Computed values

r2SCAN+rVV10 with HSE06 band edges gives an YMg(100) contact to ScAl3N4(010) [wurtzite (11-20)] (remark: this method failed a lab check: a barrier's change between two metals on one substrate) an electron barrier of 1.88 eV and a hole barrier of 3.16 eV. DFT-r2SCAN predicts that Ta2C on Cd2SeTe(001) has an interface energy of 0.85 J/m². DFT-HSE06 predicts that Zn in place of Ga at the interface of Pt(001) on GaN(0001) (1.42×10¹⁴ per cm²) (remark: a coarse k-mesh; a lone dopant may differ; an idealized interface; the same calculation in r2SCAN failed its lab check on Si and Ge) has a shift of the electron barrier (doped less clean) of 0.19 eV. DFT-r2SCAN predicts that MgTiO3 on top of Si (remark: a learned potential made the glass; this method failed its lab check) has an insulator density of 3.357 g/cm³ and an insulator's optical permittivity of 3.924. r2SCAN+rVV10 gives a HfO2(001) [Pbca]/cubic C(100) junction a work of separation of 2.75 J/m², a shortest distance across of 1.45 Å and an interface dipole of -1.20 eV. r2SCAN+rVV10 with HSE06 band edges predicts that a TiSi2(001) [Cmcm] contact to InSb(110) (remark: this method failed a lab check: a barrier's change between two metals on one substrate) has an electron barrier of -0.34 eV and a hole barrier of 0.43 eV. r2SCAN+rVV10 predicts that Pd(111)/brookite-structured TiO2(001) (remark: this method failed a lab check: a work of adhesion's change between two substrates) has a work of separation of 1.21 J/m², a work of adhesion (at most twice the metal's surface energy) of 1.21 J/m² and a contact angle of 111 degrees. r2SCAN+rVV10 predicts that a MoSTe/MoSSe heterobilayer has a binding energy of 17.85 meV/Å², a spacing of 3.707 Å and an interface dipole of -0.089 eV. a dielectric-dependent hybrid + SOC predicts that the junction between β-Al0.5In0.5GaO3 and β-Al0.25Ga1.75O3 grown on β-Ga2O3(001) (remark: this method failed a lab check: barrier for holes) has a hole barrier from the first layer into the second of 0.195 eV. r2SCAN+rVV10 with HSE06 band edges gives hexagonal MoTe2(0001) on top of Cu2O(111) a valence offset (film less substrate) of 0.04 eV and a conduction offset (film less substrate) of -0.71 eV. r2SCAN+rVV10 predicts that a Si2CN4(100)/InAs(110) junction has a work of separation of 0.78 J/m², a shortest distance across of 1.89 Å and an interface dipole of 0.97 eV. r2SCAN+rVV10 with HSE06 band edges gives hexagonal BN(0001) on top of BaHCl(001) a valence offset (film less substrate) of -0.79 eV and a conduction offset (film less substrate) of 0.30 eV. DFT-r2SCAN gives the Sn3Rh–ZrO2 interface (remark: a learned potential made the glass) a work function of the parted electrode of 4.310 eV and a unrelaxed work of separation of 0.359 J/m². r2SCAN+rVV10 gives Fe(110) on WO2(100) (tugarinovite structure) a work of separation of 2.63 J/m², a work of adhesion (at most twice the metal's surface energy) of 2.63 J/m², a contact angle of 94 degrees and a spacing of 1.66 Å. r2SCAN+rVV10 predicts that Ag(001) on TaN(10−11) (ε-TaN structure) has a work of separation of 1.99 J/m², a work of adhesion (at most twice the metal's surface energy) of 1.99 J/m², a contact angle of 57 degrees and a spacing of 1.80 Å. r2SCAN+rVV10 predicts that a Co2MnGe(110)/GaP(110) junction has a shortest distance across of 2.18 Å and an interface dipole of 0.39 eV.